DFT results

Calculations on CoV2S6 (C2/m) (at 300 K) with r2SCAN+rVV10 yield a phonon frequency below which 50% of the heat is carried for a grain size of 100 nm of 95 cm^-1 and a phonon frequency below which 90% of the heat is carried for a grain size of 100 nm of 224 cm^-1. With r²SCAN, we obtain for PdZrF6 (P-31c) (at 300 K) a median MFP of heat-carrying phonons of 15 nm, a median speed of heat-carrying phonons of 1.9 km/s and a median τ_ph (heat carriers) of 7.6 ps. Calculations on BaAu₂(SO₄)₄ (C2/m, no. 12) with r²SCAN yield a mean force-constant self-term for Ba of 92 N/m, a mean force-constant self-term for Au of 469 N/m, a mean force-constant self-term for S of 1188 N/m and a mean force-constant self-term for O of 373 N/m. Calculations on La₂PtAuAl₆ (P4mm, no. 99) with PBEsol + SOC yield a plasma frequency along the a axis of 3.9 eV and a c-axis plasma frequency of 3.2 eV. With r²SCAN, we obtain for Ba₂TaN₃ (C2/c, no. 15) a formation energy of -1.3 eV per atom. Calculations on Ba₂YSe₃ (C2/m, no. 12) (T/K = 300) with r2SCAN+rVV10 (remark: metallic, and in good metals electrons carry most of the heat; the lattice part leaves out scattering by electrons, so may be too high) yield a lattice contribution to the thermal conductivity parallel to a of 5.9 W m⁻¹ K⁻¹, a lattice thermal conductivity along the b axis of 5.4 W m⁻¹ K⁻¹ and a lattice thermal conductivity along the c axis of 5.6 W m⁻¹ K⁻¹. Calculations on electrons in Ag2In2Se3S (C2) with r2SCAN + SOC (remark: The undoped crystal's own electrons and holes change the coefficient by 10 μV/K or more up to 10¹⁸ per cm³ at 900 K, and the second set's often at heavier doping and lower temperature too. Those values hang on the gap, and on giving electrons and holes the same relaxation time. r2SCAN usually makes a gap too narrow. HSE06 gives these bands a gap of 1.15 eV) yield a Seebeck coefficient at 300 K and a carrier concentration of 1e+18 cm⁻³ of -208 uV/K, a Seebeck coefficient at 300 K and a carrier concentration of 1e+19 cm⁻³ of -71 uV/K and a Seebeck coefficient at 300 K and a carrier concentration of 1e+20 cm⁻³ of -23 uV/K. Calculations on holes in LiCuO (I4/mmm) with HSE06 + SOC yield a largest ratio of power factor to scattering time at 300 K of 5.8 ×10¹⁰ W/(m K² s), a largest ratio of power factor to scattering time at 600 K of 13 ×10¹⁰ W/(m K² s) and a largest ratio of power factor to scattering time at 900 K of 19 ×10¹⁰ W/(m K² s). With HSE06 + SOC, we obtain for electrons in CuMg2AlSe4 (I-42m) a maximum power factor per unit relaxation time (PF/τ) for Seebeck magnitudes ≥ 100 μV/K at 900 K of 8.7 ×10¹⁰ W/(m K² s). With r²SCAN, we obtain for BaGeSi₃O₉ (P-6c2, no. 188) (T/K = 600) a frequency at which the normalised accumulated lattice thermal conductivity reaches 50% of 81 cm^-1 and a frequency at which the normalised accumulated lattice thermal conductivity reaches 90% of 342 cm^-1. With r2SCAN+U, we obtain for MnPtAsO₆ (C2/c, no. 15) (T/K = 300) a lattice contribution to the thermal conductivity parallel to a of 17 W m⁻¹ K⁻¹, a lattice thermal conductivity along the b axis of 16 W m⁻¹ K⁻¹ and a lattice thermal conductivity along the c axis of 5.5 W m⁻¹ K⁻¹. With r2SCAN and r2SCAN+rVV10, we obtain for C10H14CdN4O4 (P-1) a low-frequency dielectric constant of 4. Calculations on Ba₂BiVO₆ (Cmc2₁, no. 36) with r²SCAN (remark: signs depend on the cell's orientation) yield a frequency-doubling coefficient d33 of 2.09 pm/V, a frequency-doubling coefficient d31 of -1.61 pm/V and a frequency-doubling coefficient d32 of -0.81 pm/V. With r²SCAN, we obtain for BiInO₂ (P6₃/mmc, no. 194) (remark: has imaginary modes; may be too low, without LO-TO splitting) a phonon cutoff frequency of 531 cm^-1. Calculations on Sr₂Zn₃As₂O₂ (I4/mmm, no. 139) with r²SCAN yield a NN Zn–O separation of 2.04 angstrom, a NN Zn–As separation of 2.55 angstrom and a NN Sr–O separation of 2.60 angstrom. Calculations on Na₂Y₂O(BO₃)₂ (P2₁/c, no. 14) with r²SCAN yield a phonon cutoff frequency of 1406 cm^-1, a highest LO phonon frequency at Γ of 1401 cm^-1, an average phonon frequency ⟨ω⟩ of 446 cm^-1, a Debye temperature from the first moment of the phonon density of states of 857 K, a width of the largest phonon bandgap of 232 cm^-1 and a zero-point vibrational energy (ZPVE) of 83.0 meV/atom.